Computed values

formula & symmetry & system & method & remark & result \\
\hline
SiO$_{2}$ (amorphous, surface OH: 4.1 nm⁻²) & - & band of the O-H stretch of hydrogen-bonded OH bonded to Hf and Si (one mode per cell) at the reacting site before the step O-H* + O-HfBr3* → (O)2HfBr2* + HBr (earlier: HfBr4 binds at O-H and loses Br as HBr), computational cell 1.5 nm² in area & r²SCAN+rVV10 & such values missed their lab check in r2SCAN+rVV10; one small patch, and a learned potential made the glass & ω$_{harm}$ 3463 cm⁻¹; harmonic band position after H → D exchange 2521 cm⁻¹ \\
otherwise hydrogen-terminated Si(110) surface & - & band of the bend of SiH bonded to Ge and two Si (2 modes per cell) beside the reacting site before the step BH3(g) → BH2* + H* (at two bonded surface atoms (bare Ge and bare Ge)), computational cell 1.3 nm² in area & rev-vdW-DF2 & - & intensity-weighted mean harmonic frequency 595 cm⁻¹ \\
fluorinated hexagonal La2O3(0001), with 15.0 F per nm² & - & band of the antisymmetric La-F stretch of F bonded to three La (mixed with the antisymmetric La-F stretch of F bonded to four La; La-F stretch of F bonded to three La; 4 modes per cell), computational cell 1.2 nm² in area & GGA-PBEsol & such values missed their lab check in r2SCAN+rVV10; one of several forms of this termination; less sure, as it couples to atoms that were held & intensity-weighted mean harmonic frequency 311 cm⁻¹ \\
(0001)-oriented β-Si$_{3}$N$_{4}$ with 6.0 NH$_{2}$ and 6.0 NH surface species per nm² & - & band of the wag of NH2 bonded to Hf and Si (the 3rd highest in wavenumber of 3 such; one mode per cell) at the reacting site before the step N-H* + N-HfCl3* → (N)2HfCl2* + HCl (earlier: HfCl4 binds at N-H and loses Cl as HCl), computational cell 1.5 nm² in area & GGA-PBEsol & such values missed their lab check in r2SCAN+rVV10; less sure, as it couples to atoms that were held & ω$_{harm}$ 701 cm⁻¹ \\
alpha-GaN & - & pair made of Fe on the Ga site and Si on the Ga site, charge 0, C1 symmetry, local vibrational mode: the 5th highest of 8, mostly of atoms other than the defect's Si, in a phonon gap & r2SCAN meta-GGA & its lab check passed, but had no case like this & harmonic vibrational wavenumber 478 cm⁻¹; ω$_{harm}$ (defect ²⁸Si → ³⁰Si) 477 cm⁻¹; harmonic frequency ω with nitrogen-15 substituted for one nitrogen-14 atom at a distance of 1.74 Å from the defect's silicon 469 cm⁻¹ \\
cubic Y$_{2}$O$_{3}$ & Ia$\bar{3}$ & pair made of Ge on the Y site and Si on the Y site, charge -2, C1 symmetry, local vibrational mode: the highest of 3, mainly a stretch of O-Si & PBEsol at r²SCAN's lattice & its lab check passed, but had no case like this & harmonic vibrational wavenumber 820 cm⁻¹ \\
wurtzite ZnO & P6$_{3}$mc & pair made of Ga on the Zn site and N on the O site, charge 0, Cs symmetry, local vibrational mode: the 2nd highest of 4 & r2SCAN meta-GGA & its lab check passed, but had no case like this; may lie within the host's longitudinal optical band & harmonic vibrational wavenumber 612 cm⁻¹; harmonic vibrational frequency with the defect's ¹⁴N replaced by ¹⁵N 596 cm⁻¹ \\
HfO$_{2}$ (amorphous, surface OH: 6.7 nm⁻²) & - & band of the O-H stretch of weakly hydrogen-bonded OH bonded to two Hf (the lower in wavenumber of 2 such; one mode per cell) at the reacting site before the step O-HfCl3* + H2O → O-HfCl2(OH)* + HCl (earlier: HfCl4 binds at O-H and loses Cl as HCl), computational cell 1.2 nm² in area & rev-vdW-DF2 & such values missed their lab check in r2SCAN+rVV10; one small patch, and a learned potential made the glass & ω$_{harm}$ 3527 cm⁻¹ \\
bare molybdenum (110) substrate & - & band of the bend of CH bonded to two C and two Mo (mixed with the C-C stretch of CH bonded to two C and Mo; the highest in wavenumber of 7 such; one mode per cell) at the reacting site after the step RuCp2 → Ru(C5H5)* + C5H5*, computational cell 1.1 nm² in area & rev-vdW-DF2 & such values missed their lab check in r2SCAN+rVV10; the product may have lower forms & ω$_{harm}$ 1321 cm⁻¹ \\
bare Cu(111) & - & band of the Ru-O stretch of O bonded to Ru (one mode per cell) at the reacting site after the step RuO4 → RuO3* + O*, 0.9 nm² cell & r²SCAN+rVV10 & such values missed their lab check in r2SCAN+rVV10; the product may have lower forms & ω$_{harm}$ 933 cm⁻¹ \\
α-Al2O3 & R-3c & C on Al's site next to a vacancy of Al, charge +2, C1 but nearly C3 symmetry, local vibrational mode: the 3rd highest of 3, mostly of atoms other than the defect's C & r2SCAN meta-GGA & its lab check passed, but had no case like this; the ground state's spin is unsure; a nearby empty level may soften the modes too much & harmonic vibrational wavenumber 1092 cm⁻¹ \\
Si0.5Ge0.5(100), with OH on each dimer's Si and H on its Ge, on alternate sides of the row & - & band of the Si-O stretch of OH bonded to Si (mixed with the bend of OH bonded to Si; motion of the slab's own bonds; 2 modes per cell) at the reacting site after the step O-H* + SiMe3(NMe2) → O-SiMe3* + HNMe2, 1.2 nm² cell & r²SCAN+rVV10 & one random arrangement of the alloy; the product may have lower forms & intensity-weighted mean harmonic frequency 809 cm⁻¹; harmonic band position after H → D exchange 763 cm⁻¹ \\
bare ruthenium (0001) substrate & - & band of the symmetric Ru-F stretch of F bonded to three Ru (2 modes per cell) at the reacting site before the step WF4* → WF3* + F* (earlier: WF6 dissociates at its bond to F, then the fragment gives F to the face), computational cell 1.0 nm² in area & GGA-PBEsol & such values missed their lab check in r2SCAN+rVV10 & intensity-weighted mean harmonic frequency 386 cm⁻¹ \\
bare InP(110) & - & band of the In-O stretch of O bonded to In and Mo (one mode per cell) at the reacting site after the step MoO2Cl2 → MoO2Cl* + Cl*, 1.5 nm² cell & r²SCAN+rVV10 & the product may have lower forms & ω$_{harm}$ 329 cm⁻¹ \\
zinc-blende AlAs & - & pair made of Be on the Al site and Te on the As site, charge 0, C3v symmetry, local vibrational mode: the only one, 2-fold degenerate & PBEsol at r²SCAN's lattice & - & harmonic mode frequency ω (64-site supercell, Brillouin zone sampled at one point) 511 cm⁻¹ \\
bixbyite In2O3 & Ia-3 & Ge on In's site next to N on O's site, charge +3, C1 symmetry, local vibrational mode: the highest of 2, mainly a stretch of O-N & RPBE at r²SCAN's lattice & its lab check passed, but had no case like this & harmonic vibrational wavenumber 1072 cm⁻¹ \\